[PBE0-D3(BJ)] gas-phase reaction Ga(vinyl)Cl2 → GaHCl2 + C2H2 (remark: not checked against measurements): reaction enthalpy change, ΔH_rxn (298 K) = 197.0 kJ/mol, reaction entropy at a temperature of 298 K and a pressure of 1 bar = 137 J/(mol K)
[ωB97M(2)//PBE0-D3(BJ)] the gas-phase reaction Al(CH3)2Br → Al(CH2)Br + CH4 (remark: not checked against measurements): molar enthalpy of reaction at 298 K = 289.9 kJ/mol